## Ti2 V1 (P$\bar{6}$m2)
PBEsol results
formation enthalpy: 0.1 eV atom⁻¹

## Al5 Cu1 Ta2 (P4/mmm)
PBEsol results
remark: doubtful: it includes the strain energy of another functional's geometry
formation enthalpy: -0.2 eV atom⁻¹

## anticotunnite disodium sulfide
PET-OMat-S (machine-learned potential) results
formation enthalpy: -1.0 eV atom⁻¹
lab value: Na2S (Fm-3m): formation enthalpy = -364.8 kJ/mol, or -1.26 eV/atom (298 K)

## ordered PtGa$_{1.75}$Al$_{0.25}$ (Amm2)
rSCAN results
remark: doubtful: it includes the strain energy of another functional's geometry
formation enthalpy: -0.7 eV atom⁻¹

## rubidium tetrafluoroborate (Cmcm)
PBEsol results
formation enthalpy: -3.0 eV atom⁻¹
lab value: RbBF4 (Pnma): formation enthalpy = -1880 kJ/mol, or -3.247 eV/atom

## Ag1 La1 O6 Sr1 Te1 (F$\bar{4}$3m)
PBE+D3 results
remark: doubtful: it includes the strain energy of another functional's geometry
formation enthalpy: -1.8 eV atom⁻¹

## B2 Lu1 S6 Sc1 (R$\bar{3}$)
WC results
remark: doubtful: it includes the strain energy of another functional's geometry
formation enthalpy: -1.1 eV atom⁻¹

## Ge2 Mg1 O6 Te1 (Fm$\bar{3}$m)
PBE results
formation enthalpy: -1.1 eV atom⁻¹

## As1 Ga2 In2 Sb3 (R3m)
MACE-MPA-0 (machine-learned potential) results
formation enthalpy: -0.2 eV atom⁻¹

## Hf3 O8 V1 (P$\bar{4}$m2)
PBE results
formation enthalpy: -3.0 eV atom⁻¹

## Co2 Hf3 Si3 (Cmcm)
PBE results
formation enthalpy: -0.8 eV atom⁻¹

## C3 Nb2 Ta3 Ti1 (Cm)
PET-OMat-S (machine-learned potential) results
formation enthalpy: -0.6 eV atom⁻¹

## Co6 Ge6 Mg1 (P6/mmm)
PBEsol results
formation enthalpy: -0.3 eV atom⁻¹

## YScO3 (Pm-3m)
MACE-MPA-0 (machine-learned potential) results
formation enthalpy: -3.2 eV atom⁻¹

## Hf1 Pt1 Si1 (F$\bar{4}$3m)
rVV10 results
formation enthalpy: -0.9 eV atom⁻¹

## gamma′-NbCo$_3$
PBE results
formation enthalpy: -0.2 eV atom⁻¹
lab value: NbCo3 (phase not stated): formation enthalpy = -14.1 kcal/mol (298 K)

## Sn1 Zn5 (R32)
LDA results
formation enthalpy: 0.2 eV atom⁻¹

## ordered GaP$_{0.25}$As$_{0.75}$ (Pmm2)
PBEsol results
formation enthalpy: -0.3 eV atom⁻¹

## Cd1 Mn1 Te2 (R3m)
PBE results
remark: not the ground state
formation enthalpy: -0.3 eV atom⁻¹

## SiGe5P8 (Pm)
PBE results
remark: doubtful: it includes the strain energy of another functional's geometry
formation enthalpy: 0.2 eV atom⁻¹

## Cu1 O8 Sn7 (Cm)
vdW-DF-C09 results
remark: doubtful
formation enthalpy: -1.2 eV atom⁻¹

## Co4 Hf3 Ni2 Si6 (F222)
PW91 results
remark: doubtful: it includes the strain energy of another functional's geometry
formation enthalpy: -0.7 eV atom⁻¹

## Al4 As3 B4 Sb5 (P3m1)
MACE-MPA-0 (machine-learned potential) results
formation enthalpy: 0.1 eV atom⁻¹

## Ge3Si3N8 (R-3m)
PBE results
remark: doubtful
formation enthalpy: -0.4 eV atom⁻¹

## Mg2 Pb1 S5 Sn2 (I4/mmm)
SevenNet-0 (machine-learned potential) results
formation enthalpy: -0.8 eV atom⁻¹

## In5P3As2 (R3m)
PBEsol results
remark: doubtful: it includes the strain energy of another functional's geometry
formation enthalpy: -0.2 eV atom⁻¹

## ordered Sn$_{0.5}$Ge$_{0.5}$Te$_2$ (P$\bar{3}$m1)
r²SCAN+rVV10 results
remark: doubtful: it includes the strain energy of another functional's geometry
formation enthalpy: 0.0 eV atom⁻¹

## C2 Sb1 Ta1 (P3m1)
PBE+D3(BJ) results
formation enthalpy: 0.6 eV atom⁻¹

## Li2Co3CuB (Fd-3m)
PBE results
formation enthalpy: 0.1 eV atom⁻¹

## Hf2 O6 Pb1 Sn1 (Amm2)
PBEsol results
remark: doubtful: it includes the strain energy of another functional's geometry
formation enthalpy: -2.5 eV atom⁻¹

## TiTeO4 (Cmmm)
SevenNet-l3i5 (machine-learned potential) results
formation enthalpy: -1.9 eV atom⁻¹

## barium hafnium sulfide (P3m1)
PW91 results
remark: doubtful: it includes the strain energy of another functional's geometry
formation enthalpy: -1.6 eV atom⁻¹